Simulation summary

rock-salt HfN (space group Fm-3m)
functional: revPBE
density of states within about 0.2 eV of the Fermi energy: 0.302 states/eV per atom
mean Fermi speed: 10.96 10⁵ m/s